First-principles data

gallium zinc oxide (amorphous, 1 Ga per 1 Zn), Zn atom (neighbours O at 1.92, 1.96 and 1.97 Å; H at 1.68 and 1.78 Å; nearest metal Ga at 3.10 Å; 1.68 Å from the defect) at an O vacancy holding two H (charge +1; as two H on metals; the missing O was bonded to 2 Ga and 1 Zn; nearest metals Ga at 2.0 Å, Zn at 2.0 Å, Ga at 2.4 Å, Zn at 3.1 Å and Ga at 3.2 Å); HSE06 on r2SCAN geometries (remark: a learned potential made the glass; the structure isn't a minimum in HSE06; this form is never the stable one in HSE06); s-orbital spin population in the atom's PAW sphere -0.008 electrons; p contribution to the atom's net spin in its projector augmented-wave (PAW) sphere 0.003 electrons; n$_{d}$↑ − n$_{d}$↓ in the atom's PAW sphere 0.046 electrons
indium gallium oxide (amorphous, 1 In per 5 Ga), Ga atom (bonded to 4 O; 3.40 Å from the defect) at an O vacancy (charge +2; the missing O was bonded to 1 In and 2 Ga; nearest metals Ga at 2.0 Å, In at 2.4 Å, Ga at 2.5 Å, Ga at 3.4 Å and Ga at 3.7 Å); r²SCAN (remark: such values missed their lab check; a learned potential made the glass; the structure isn't a minimum in HSE06; includes a lasting rearrangement of the glass); ⁷¹Ga NMR quadrupolar coupling parameter C_Q 12.4 MHz; electric field gradient asymmetry parameter 0.82
gas-phase ion-pair formation e⁻ + SiMe2(iBu) → SiMe2⁻ + iBu⁺ (rearranged) + e⁻; ωB97M-V//ωB97X-D3(BJ) (remark: not checked against measurements); thermochemical onset at 0 K 8.48 eV
gaseous MoBr3, 10 Pa in 100 Pa N$_{2}$; unimolecular rate theory on r2SCAN-D4//PBE0-D3(BJ) (remark: the same calculation in ωB97M-V missed its lab check on main-group rates); decadic logarithm of the maximum total rate coefficient for single-step unimolecular decomposition in s⁻¹ at 100 °C -32.0; decadic logarithm of the maximum total rate coefficient for single-step unimolecular decomposition in s⁻¹ at 200 °C -22.6; decadic logarithm of the maximum total rate coefficient for single-step unimolecular decomposition in s⁻¹ at 300 °C -16.6; decadic logarithm of the maximum total rate coefficient for single-step unimolecular decomposition in s⁻¹ at 400 °C -12.4
the reaction Ti(N(CH3)2)3(Cp)* + H* → Ti(N(CH3)2)3* + CpH* on Al-terminated Al3Ti(110); r2SCAN+rVV10//rev-vdW-DF2 (remark: the same calculation in rev-vdW-DF2 missed its lab check; may include the slab's own magnetism; only an estimate, as no saddle converged); activation energy relative to the separately adsorbed reactants 1.65 eV
m-zirconium oxide, migration of the Be interstitial, path: the lowest for long-range travel along one line, charge +2; HSE (remark: not checked against measurements); lowest principal value of the elastic dipole difference, saddle point minus orientation-averaged ground state (positive = expansive) -5.2 eV; intermediate principal value of the saddle-point elastic dipole tensor relative to the orientation-averaged ground state (positive = expansive) 2.4 eV; largest principal value of the saddle-point elastic dipole tensor relative to the orientationally averaged ground-state dipole tensor (positive for lattice expansion) 9.6 eV
the gas-phase dissociative electron attachment e⁻ + Be(OH) → Be + OH⁻; r2SCAN-D4//ωB97X-D3(BJ) (remark: not checked against measurements); thermochemical onset at 0 K 3.21 eV
an isolated pair of neutral Mn and Ir atoms, lowest electronic state found, head-on collision, by centre-of-mass energy; scalar-relativistic Hartree-Fock (remark: not checked against measurements); closest-approach distance at 300 eV 0.856 angstrom; closest-approach distance at 1000 eV 0.644 angstrom; closest-approach distance at 3000 eV 0.4654 angstrom
gaseous ZnEt(SiMe3)⁺, doublet, cation of: ethyl(trimethylsilyl)zinc; ωB97X-D3(BJ); Zn partial atomic charge (Hirshfeld) 0.48 e; Hirshfeld (stockholder) charge of the coordinated ethyl group 0.11 e; Hirshfeld charge on the trimethylsilyl ligand 0.41 e; Hirshfeld spin population on the Zn atom 0.15; Hirshfeld spin population of the C2H5 ligand 0.42; Hirshfeld spin population on the trimethylsilyl ligand 0.42
reaction Ir(acac)3* → Ir(CH3C(O)CHC(CH2)O)(acac)2* + H* on Si-terminated IrSi(011) (axes b < a < c), acac: acetylacetonate; harmonic transition-state theory on rev-vdW-DF2 (remark: this method missed its lab check on barriers; the barrier may be too low, as DFT didn't follow the whole path); base-10 logarithm of the forward reaction rate constant in s⁻¹ at 200 °C 1.0; base-10 logarithm of the forward reaction rate constant in s⁻¹ at 300 °C 2.9; base-10 logarithm of the forward reaction rate constant in s⁻¹ at 400 °C 4.2; log10 of the backward rate constant in site⁻¹ s⁻¹ at 300 °C and unit coverages -8.9; log10 γ at 300 °C, γ = reaction probability per gas-surface collision -1.5
isolated Cu atom on a suspended pristine 1T-ZrS$_{2}$ monolayer; rev-vdW-DF2 on r2SCAN+rVV10 geometries (remark: not checked against measurements; may not be converged); through-plane migration barrier across the sheet from the landing site 2.32 eV
H interstitial in an amorphous Ga-Zn mixed oxide (Ga:Zn = 5:1 by moles of metal), charge +1, hydroxyl O bonded to Ga at 1.88 and 2.00 Å, next O at 1.75 Å from H; r²SCAN (remark: a learned potential made the glass; this method's wavenumbers just missed their lab check); O-H stretching frequency in the harmonic approximation 3294 cm⁻¹; d(O–H) 0.986 angstrom; Bader charge of the hydrogen atom 0.63 e
surface reaction RuO(acac)(ads) → Ru(acac)(ads) + O(ads) on Ru(0001), acac: acetylacetonate; harmonic transition-state theory on rev-vdW-DF2 (remark: this method missed its lab check on barriers); base-10 logarithm of the forward reaction rate constant in s⁻¹ at 200 °C 8.2; base-10 logarithm of the forward reaction rate constant in s⁻¹ at 300 °C 9.3; base-10 logarithm of the forward reaction rate constant in s⁻¹ at 400 °C 10.1; log10 of the backward rate constant in site⁻¹ s⁻¹ at 300 °C and unit coverages 6.1
a-SiO$_{2}$ (4.1 OH/nm²), reaction O-H* + hexyne → O-(hexyne·H)* (hexyne = 3-hexyne), surface cell area 1.45 nm²; r2SCAN+rVV10 (remark: one patch of a glass that a learned potential made; the slab has a lower form); H–C separation at the saddle point for the bond that forms 1.18 angstrom; C–O separation at the saddle point for the bond that forms 2.37 angstrom; d$_{TS}$(O–H) of the bond cleaved in the reaction 1.55 angstrom; lower bound on the saddle-point imaginary frequency 145 cm⁻¹; ΔZPE‡ relative to the separated reactants -0.09 eV
gas-phase dissociative electron attachment e⁻ + ZnMe(OMe) → ZnMe + OCH3⁻; r2SCAN-D4//ωB97X-D3(BJ) (remark: not checked against measurements); thermochemical onset at 0 K 2.13 eV
gas-phase dissociation IrCp(CO)(PMe3) → Ir(CO)(PMe3) + Cp; r2SCAN-D4//ωB97X-D3(BJ) (remark: not checked against measurements); dissociation energy at 0 K 3.91 eV
gaseous SnHEt⁻, doublet, anion of: ethylhydridotin; ωB97X-D3(BJ); energy of zero-point vibrations 1.869 eV
gas-phase reaction WO2(OH)2 → WO2(OH) + OH; PBE0-D3(BJ) (remark: not checked against measurements); bond dissociation enthalpy (BDE) at 298 K 484.6 kJ/mol; entropy of reaction at 298 K and 1 bar 169 J/(mol K)
H$_{3}$PO$_{4}$-mediated Si–O cleavage in the Si(OH)$_{3}$-OAs(OH)$_{2}$ model of arsenic-doped oxide in aqueous solution, microsolvated by 3 extra waters, 1 mol/L etchant, associative route; r2SCAN-D4/SMD//B3LYP-D4 (remark: this method missed its lab check; in ωB97M-V/SMD it lies below a neighboring minimum, so is no barrier from that side); Gibbs energy ΔG of transition state 2 (transfer of hydrogen) relative to the infinitely separated reactants at 25 °C 44.8 kJ/mol
amorphous InGaZnO_x (In/Ga/Zn molar ratio 1/3/2), In atom (bonded to 5 O; 2.85 Å from the defect) at interstitial H (charge -1; as a hydroxyl; nearest metals Zn at 2.4 Å, Zn at 2.5 Å, Zn at 2.8 Å, In at 2.9 Å and Ga at 2.9 Å); HSE06 on r2SCAN geometries (remark: such values missed their lab check, which had only other elements; a learned potential made the glass; metals trap two of the electrons, and in HSE06 such forms are almost never as stable as charge +1); ¹¹⁵In nuclear quadrupole coupling constant (C_Q) -294 MHz
Si$_{0.5}$Ge$_{0.5}$(100)-(2×1) slab with every dimer atom bonded to a single F, etch step (*Ge)2GeF2 → the surface without it + GeF2(g) (GeF2 leaving; once the site has reacted with 1 F2), 1.22 nm² supercell; RPBE//r2SCAN+rVV10 (remark: r2SCAN+rVV10 missed its lab check on barriers; one random arrangement of the alloy); reaction barrier 0.84 eV; backward barrier from an intermediate 0.46 eV; max_(i<j) (E$_{j}$ − E$_{i}$) along the reaction path, including desorption 1.19 eV
pristine W(110), reaction Mo(CO)6 → Mo(CO)5* + CO* at a full inhibitor layer of aniline (bound by aniline → C6H6N* + ½ H2; 2.0 per nm²), surface cell area 1.48 nm²; r2SCAN+rVV10 (remark: not checked against measurements; other bonds change too); reaction energy with the products still adsorbed, referenced to the separated reactants -4.59 eV
low-density amorphous InGaZnO$_{4}$ (4.75 g/cm³), In atom (bonded to 4 O at 2.02 to 2.10 Å), quenched, defect-free, sample ID 2; HSE06 on r2SCAN geometries (remark: such values missed their lab check, which had only other elements; a learned potential made the glass); ¹¹⁵In nuclear quadrupole coupling constant (C_Q) -286 MHz
zinc on the hafnium site near the interface of a-HfO$_{2}$ on a-InGaZn$_{4}$O$_{7}$, d = 1.0 Å from interface 1 into a-HfO$_{2}$, local coordination 5 × O; HSE (remark: one site in one model; a metastable level; this method missed its lab check; includes rebonding); ΔQ between the relaxed geometries of charge states +2 and +1 6.2 amu^½ Å